Simulation summary

| Compound | Space group | Case | Functional | Result |
|---|---|---|---|---|
| CaCo2O4 | P21/m | temperature: 300 | Boltzmann equation in r2SCAN+U | orientation-averaged phonon thermal conductivity at room temperature from r²SCAN+U Boltzmann transport calculations 30.85 W/mK |
| KNi2CoO6 | P-31m | temperature: 300 | Boltzmann equation in r2SCAN+U | orientation-averaged phonon thermal conductivity at room temperature from r²SCAN+U Boltzmann transport calculations 34.94 W/mK; coherence fraction κ<sub>C</sub>/κ<sub>L</sub> at room temperature (r2SCAN+U, BTE) 3 % |